{"compound": "β-UCdO4", "system": "+2.4% [001] uniaxial strain, lateral dimensions fixed", "method": "BEEF-vdW", "strain energy per atom [meV per atom]": 7.243, "applied uniaxial stress (σ > 0 for tension) [GPa]": 6.564}
{"compound": "sodium chloride", "method": "HSE06@PBE", "calculated electronic band gap [eV]": 6.5, "lab value": "band gap 8.77 eV (direct)"}
{"compound": "MgYAg2", "space_group": "P4/mmm", "method": "HSE06", "volume [Å³ per atom]": 22}
{"compound": "Cs4TaNb3N8", "space_group": "P-4, tetragonal", "method": "LAK", "calculated electronic band gap [eV]": 2.3}
{"compound": "MoPd5", "space_group": "P-62m", "method": "HISS", "remark": "without LO-TO splitting", "ω_max(Γ) [cm⁻¹]": 233}
{"compound": "Hf3PtSe8", "space_group": "P1", "system": "P1 order", "method": "BEEF-vdW", "remark": "doubtful: it includes the strain energy of another functional's geometry", "ΔH_f [eV atom⁻¹]": -1.0}
{"compound": "Cd4Sn2STe5", "space_group": "P3m1", "system": "on the lattice of Pb4Sn2STe5", "method": "TASK", "density of electronic states g(E) within roughly 0.4 eV on either side of the Fermi level [states/eV per atom]": 0.112}
{"compound": "Ti3ZrBi2P2", "space_group": "P-6m2, hexagonal", "system": "ordered, space group P3m1, 23% unlike pairs", "method": "PET-OMat-S (machine-learned potential)", "volume [Å³ per atom]": 20}
{"compound": "Ba2TlPCl2", "space_group": "P-6m2", "method": "r²SCAN", "volume [Å³ per atom]": 35}
{"compound": "SrCaSnPbTe4", "space_group": "P2/m, monoclinic", "system": "+3% [010] uniaxial strain", "method": "PBEsol", "CBM effective mass [m_e]": 0.19}
{"compound": "Ba3SrFe2O9", "space_group": "P-3m1, trigonal", "method": "TM", "remark": "doubtful", "CBM effective mass [m_e]": 2.80}
{"compound": "Co3Ni3Ge2Si4", "space_group": "Pm", "method": "MACE-MPA-0 (machine-learned potential)", "shear modulus (VRH average) [GPa]": 52.73, "isotropic Young's modulus in the Voigt–Reuss–Hill (VRH) scheme [GPa]": 143.7, "Hill-averaged Poisson ratio": 0.362, "longitudinal sound velocity v_l (polycrystalline) [km s⁻¹]": 5.876, "transverse elastic wave velocity in the polycrystal [km s⁻¹]": 2.729, "elastic Debye temperature θ_D [K]": 400.4}
{"compound": "Ag2Al2S3Te", "space_group": "C2, monoclinic", "method": "PBEsol", "shear modulus (VRH average) [GPa]": 18.85, "isotropic Young's modulus in the Voigt–Reuss–Hill (VRH) scheme [GPa]": 51.53, "Hill-averaged Poisson ratio": 0.367, "longitudinal sound velocity v_l (polycrystalline) [km s⁻¹]": 4.456, "transverse elastic wave velocity in the polycrystal [km s⁻¹]": 2.043}
{"compound": "rubidium lead bromide", "space_group": "Pnma, orthorhombic", "method": "SCAN", "CBM effective mass [m_e]": 0.62}
{"compound": "Fe3Si", "space_group": "Fm-3m", "system": "spins alternating (110) planes", "method": "PBEsol", "D_calc [g/cm3]": 7.646, "average nearest-neighbour interatomic distance [Å]": 2.398, "lab value": "Fe3Si (Fm-3m): density 7.24 g/cm³ (X-ray)"}
{"compound": "BaLaMnRuO6", "space_group": "I-4, tetragonal", "method": "r²SCAN", "net magnetic moment μ [Bohr magnetons per atom]": 0.6}